DFT results

Within HISS, trigonal HfZr4MoN6 [P3m1] is found to have an average DOS within approximately ±0.4 eV of the Fermi level of 0.264 states/eV per atom. monoclinic AuAlS2(0 1 0) surface [P2/c] (14.1-Å-thick slab) was studied in LDA, where its CBM depth below vacuum equals 4.2 eV. Cd substituting for In (site 7 of 8) in In8P4As3Sb [Cm] (1 in 16) was studied in PBEsol, where its substitution energy E_sub equals 0.5 eV. monoclinic Cd3HgS3Se [Cm] was studied in HISS, where its theoretical largest energy gap near the Fermi level equals 1.877 eV and its theoretical gap between the highest occupied and lowest unoccupied levels equals 1.877 eV. The point defect Al_V (q = 0) in tetragonal VMnAl2 [P4/mmm] (periodic cell with 32 atoms) was studied in r²SCAN (remark: doubtful), where its average outward relaxation of the first-neighbor shell around the defect equals 0.018 angstrom and its largest displacement of a host atom equals 0.058 angstrom. Within r²SCAN, CuAgB2C8N8 [F-43m] (remark: doubtful: the cell and its end members may not have kept one structure) is found to have a mixing enthalpy with respect to P-43m CuBC4N4 and P-43m AgBC4N4 of 24.29 meV atom⁻¹. rhombohedral La3Au3As2PH3 [R3] was studied in r²SCAN, where its isotropic aggregate V_S equals 2.288 km s⁻¹ and its Θ_D (elastic) equals 286.7 K. The point defect Hf_Bi in monoclinic SrAgBiSe3 [P21/m] (on 1 of 4 sublattice sites) was studied in AM05, where its theoretical largest energy gap near the Fermi level equals 1.068 eV and its theoretical gap between the highest occupied and lowest unoccupied levels equals 0.000 eV. rhombohedral ordered BaS0.25Se0.75 [R-3m] was studied in r2SCAN+D4, where its formation energy per atom equals -2.4 eV/atom. Within BEEF-vdW, orthorhombic CaNiGa4(0 0 1) surface [Pmma] (6.8-Å-thick slab) (remark: doubtful: it includes the strain energy of another functional's geometry) is found to have an E_surf of 0.7 J/m2. Within PET-OMAD-S (machine-learned potential), trigonal Ta2Nb3V2N7 [P3m1] is found to have a formation energy per atom of -1.3 eV/atom. Within r²SCAN, the point defect Pt_Rh in tetragonal CaRh4P3 [P4/mmm] (on 1 of 16 sublattice sites) is found to have an average DOS within approximately ±0.4 eV of the Fermi level of 0.375 states/eV per atom. Within r²SCAN, the point defect Zr_Hf in hexagonal Hf2MnCo3 [P63/mmc] (on 1 of 12 sublattice sites) (remark: not the ground state) is found to have an average DOS within approximately ±0.4 eV of the Fermi level of 0.894 states/eV per atom, a spin polarization around the Fermi energy of -26.54 %, a net spin magnetization integrated over the cell of 30.25 Bohr magnetons and a maximum site-projected spin moment of 2.904 Bohr magnetons. Within PBEsol, orthorhombic SrO3(0 1 0) surface [Aea2] (12.9-Å-thick slab) is found to have a CBM depth below vacuum of 2.2 eV. The point defect Te_Hg (q = 0) (next to 2 Se and 2 Te) in monoclinic Hg2Zn4SeTe5 [Cm] (periodic cell with 36 atoms) was studied in HSE06, where its theoretical largest energy gap near the Fermi level equals 1.374 eV and its theoretical gap between the highest occupied and lowest unoccupied levels equals 1.374 eV. Within r2SCAN+SOC, tetragonal SnHg3S4(1 0 0) surface [I-42m] (15.0-Å-thick slab) (remark: doubtful: it includes the strain energy of another functional's geometry) is found to have an E_surf of 0.2 J/m2. A neutral N vacancy (next to 4 Al) in InAl5N3As3 [Cm] (36-atom cell) was studied in PBEsol, where its average DOS within approximately ±0.4 eV of the Fermi level equals 0.116 states/eV per atom. Within HSEsol, the (100) surface of Pd2Ni [I4/mmm] (5.4 Å film) (remark: doubtful: it includes the strain energy of another functional's geometry) is found to have an E_surf of 1.8 J/m2. Within r2SCAN+rVV10, tetragonal Ti4Fe(1 0 0) surface [I4/m] (14.1-Å-thick slab) is found to have a vacuum work function of 3.8 eV. The point defect Vac_V (q = 0) (site 2 of 3) in monoclinic Ti5V3C4 [Cm] (36-atom simulation cell, with respect to the elemental phases) was studied in r²SCAN, where its ΔE_f equals 4.5 eV. Within PBEsol, Ba4PBr5 [Immm] (remark: doubtful) is found to have a harmonic mean of the directional hole effective masses of 2.350 m_e. Sc3PdGa2 [P4/mmm] was studied in r²SCAN, where its compression modulus equals 95 GPa. The (001) surface of YAgSe2 [P212121] (13.6 Å film) was studied in r2SCAN+rVV10+SOC (remark: doubtful: it includes the strain energy of another functional's geometry), where its E_surf equals 0.7 J/m2. The point defect Cu_Pt in rhombohedral Mg4Pt2PdAu [R-3m] (on 1 of 8 sublattice sites) was studied in r2SCAN-L (remark: doubtful: it includes the strain energy of another functional's geometry), where its substitution energy E_sub equals 1.6 eV.